First-principles data

Q: What does HSE give for W on Hf's site next to a vacancy of O in monoclinic HfO2 (space group P21/c) (charge 0, spin 1, on the O site with 4 Hf at a mean 2.20 Å, about C1 symmetry, nucleus: W with 6 O at 2.06 to 2.19 Å, part of the defect and with the most spin) (remark: transition-metal guests' couplings missed their lab check; much of the isotropic part may be the PAW potential's error; the PAW potential made test molecules' isotropic parts too large; the orbital term is left out, and may be large; the isotropic part lacks core polarization; in a test radical the isotropic part was over 25% off the all-electron value)?
A: The smallest-magnitude principal value of A(¹⁸³W) is -127 MHz, the principal ¹⁸³W hyperfine coupling constant (second largest in magnitude) is -145 MHz and the A(¹⁸³W) principal value (largest in magnitude) is -159 MHz.